{"formula": "La₃MgIr₂", "sg": "#72", "xc": "r2SCAN meta-GGA", "electrons per atom (filled shells, La 5d)": 2.2, "band centre from the Fermi level (filled shells, La 5d) [eV]": -2.25, "electrons per atom (filled shells, La 4f)": 0.2, "band centre from the Fermi level (filled shells, La 4f) [eV]": -2.29, "electrons per atom (filled shells, Ir 5d)": 8.1, "band centre from the Fermi level (filled shells, Ir 5d) [eV]": -2.60}
{"formula": "Tl₅YF₈", "sg": "#82", "xc": "r2SCAN meta-GGA", "electron effective mass [m_e]": 2.30}
{"formula": "Ga₂PoSe₂", "sg": "#109", "xc": "r2SCAN+rVV10", "nearest neighbours (Ga–Se) [Å]": 2.42, "nearest neighbours (Ga–Po) [Å]": 2.66}
{"formula": "Mg5Ag4Al4", "sg": "I4/m", "xc": "r2SCAN meta-GGA", "permittivity at 633 nm (ε1)": -20, "permittivity at 633 nm (ε2)": 21}
{"formula": "Cr2C", "sg": "Pbcn", "xc": "r2SCAN meta-GGA", "nearest neighbours (Cr–C) [Å]": 1.99}
{"formula": "Ca2CoGa2", "sg": "C2/m", "xc": "r2SCAN meta-GGA", "log moment slope with log volume": 0.74, "hydrostatic bulk modulus [GPa]": 42.9}
{"formula": "Ca₂MnGaS₅", "sg": "#36", "xc": "r2SCAN meta-GGA", "largest spin moment within a sphere [μB]": 3.72, "best other order less best altermagnet [meV per magnetic atom]": -21}
{"formula": "Li₂TiOS₂", "sg": "#14", "xc": "r2SCAN meta-GGA", "volume [Å³/atom]": 17}
{"formula": "FeInF₃", "sg": "#140", "xc": "r2SCAN+U", "energy above hull [meV/atom]": 70, "density [g/cm³]": 5.16}
{"formula": "double perovskite Ca₂MnWO₆", "xc": "r2SCAN+U", "electron effective mass [m_e]": 3.30}
{"formula": "Ti₃Mo₃Sb₂", "sg": "#155", "xc": "r2SCAN meta-GGA", "states at the Fermi level per eV per atom of its element (Ti 3d)": 0.69, "states at the Fermi level per eV per atom of its element (Mo 4d)": 0.47, "states at the Fermi level per eV per atom of its element (Sb 5s)": 0.006, "states at the Fermi level per eV per atom of its element (Sb 5p)": 0.044}
{"formula": "Ac₂Hg₃O₆", "sg": "#12", "xc": "r2SCAN meta-GGA", "mean Bader basin volume (Hg) [Å³]": 23.7, "mean Bader basin volume (Ac) [Å³]": 22.3, "mean Bader basin volume (O) [Å³]": 15.8}
{"formula": "V₅Si₃N", "sg": "#193", "xc": "r2SCAN meta-GGA", "bulk modulus [GPa]": 216}
{"formula": "La6Ge2BiSe3", "sg": "C2/m", "xc": "r2SCAN+rVV10", "nearest neighbours (La–Ge) [Å]": 3.04, "nearest neighbours (La–Se) [Å]": 3.07, "nearest neighbours (La–Bi) [Å]": 3.19}
{"formula": "BiGaCr₂S₆", "sg": "#11", "xc": "r2SCAN meta-GGA", "largest spin moment within a sphere [μB]": 2.78}
{"formula": "CoCuSb", "sg": "#129", "xc": "r2SCAN meta-GGA", "interband ε2 (0.5 eV)": 33, "interband ε2 (0.75 eV)": 29, "interband ε2 (1 eV)": 31, "interband ε2 (1.25 eV)": 19, "interband ε2 (1.5 eV)": 18, "interband ε2 (2 eV)": 15}
{"formula": "Co(O₂)F₄", "sg": "#2", "xc": "r2SCAN+U+rVV10", "largest spin moment within a sphere [μB]": 2.81}
{"formula": "BiSb2Te4", "sg": "R-3m", "xc": "r2SCAN+rVV10", "calculated band gap [eV]": 0.0}
{"formula": "EuPb₃", "sg": "#221", "xc": "r2SCAN meta-GGA", "reflectance (450 nm) [%]": 76, "reflectance (550 nm) [%]": 79, "reflectance (633 nm) [%]": 82, "reflectance (650 nm) [%]": 82}
{"formula": "MoFeIr6", "sg": "P4/mmm", "xc": "r2SCAN meta-GGA", "plasma frequency [eV]": 4.32, "rms Fermi velocity [×10⁵ m/s]": 4.22, "resistivity times mean free path [×10⁻¹⁶ Ω m²]": 12.6, "lowest plasma frequency [eV]": 4.15, "highest plasma frequency [eV]": 4.41, "resistivity times mean free path along best axis [×10⁻¹⁶ Ω m²]": 11.9}
{"formula": "GeSbS", "sg": "#52", "xc": "r2SCAN + SOC", "r2SCAN gap with the coupling [eV]": 1.65}
{"formula": "Pd₅Au₄Al₄", "sg": "#87", "xc": "r2SCAN meta-GGA", "elastic constant (C16) [GPa]": -2.6}
{"formula": "ZrVRu", "sg": "#74", "xc": "r2SCAN meta-GGA", "interband ε2 (3 eV)": 21, "interband ε2 (5 eV)": 12}
{"formula": "Rb₂YInCl₆", "sg": "#14", "xc": "r2SCAN+rVV10", "electron density of states mass [m_e]": 1.1, "effective density of conduction states at 300 K [per cm³]": 3e+19, "distance to the next conduction band [eV]": 0.00, "hole mass [m_e]": 1.6, "hole density of states mass [m_e]": 2.8, "effective density of valence states at 300 K [per cm³]": 1.2e+20}
{"formula": "ZrAuAl", "sg": "#187", "xc": "r2SCAN meta-GGA", "states at Fermi level with spin-orbit coupling [per eV per atom]": 0.49}
{"formula": "CdH₂Se₂O₈", "sg": "#14", "xc": "r2SCAN shifted to the HSE06 gap", "refractive index at long wavelengths": 1.67, "electronic permittivity": 2.80, "refractive index at 589 nm": 1.69, "birefringence at long wavelengths": 0.037, "birefringence at 589 nm": 0.038, "Abbe number": 47}
{"formula": "ordered Cs₀.₅Li₀.₅Te", "sg": "#122", "xc": "r2SCAN+rVV10", "width of hyperbolic range [eV]": 1.44, "mean interband ε2 from 800 to 2500 nm": 0.38}
{"formula": "ThCr2Si2-type NdCo₂P₂", "xc": "r2SCAN meta-GGA", "reflectance (450 nm) [%]": 38, "reflectance (550 nm) [%]": 43, "reflectance (633 nm) [%]": 47, "reflectance (650 nm) [%]": 48}
{"formula": "Zr₆RhSb₂", "sg": "#189", "xc": "r2SCAN meta-GGA", "interband ε2 (3 eV)": 13, "interband ε2 (5 eV)": 11}
{"formula": "Mn2Fe(PO4)3", "sg": "C2/c", "xc": "HSE06 hybrid DFT", "sizes of the largest moments within atomic spheres (Fe) [μB]": 4.08, "sizes of the largest moments within atomic spheres (Mn) [μB]": 3.27}
{"formula": "MnPd₁₂Sb₃", "sg": "#123", "xc": "r2SCAN meta-GGA", "states at the Fermi level per eV per atom of its element (Mn 3d)": 0.068, "states at the Fermi level per eV per atom of its element (Pd 4d)": 0.21, "states at the Fermi level per eV per atom of its element (Sb 5s)": 0.038, "states at the Fermi level per eV per atom of its element (Sb 5p)": 0.40}
{"formula": "Ni₂Zn", "sg": "#10", "xc": "r2SCAN meta-GGA", "field gradient Vzz (Zn) [×10²¹ V/m²]": 1.45, "field gradient's asymmetry (Zn)": 0.99, "quadrupole coupling size (Zn) [MHz]": 4.28, "highest NQR line (Zn) [MHz]": 1.13}